{"compound": "chalcopyrite MgSnAs2", "space_group": "I-42d", "method": "HSE", "computed bandgap [eV]": 1.30}
{"compound": "CsAgTe", "space_group": "P2_13, cubic", "method": "HSE", "computed bandgap [eV]": 1.89}
{"compound": "Na2GeSiS4", "space_group": "Pmn2_1, orthorhombic", "system": "start: r²SCAN", "method": "GW (G0W0@r²SCAN)", "computed bandgap [eV]": 3.59}
{"compound": "SrNb2Se4", "space_group": "P21/m", "method": "r²SCAN+rVV10", "computed bandgap [eV]": 0.00}
{"compound": "AgAuAl2O4", "space_group": "P2/m, monoclinic", "method": "HSE", "computed bandgap [eV]": 2.04}
{"compound": "Li2MgHfO4", "space_group": "P2/c, monoclinic", "method": "HSE", "computed bandgap [eV]": 6.55}
{"compound": "Mg15ZnO16", "space_group": "F-43m, cubic", "method": "r²SCAN0", "computed bandgap [eV]": 6.10}
{"compound": "Hg3AlAsSF4", "space_group": "P3m1", "method": "G0W0 with spin-orbit coupling", "computed bandgap [eV]": 1.87}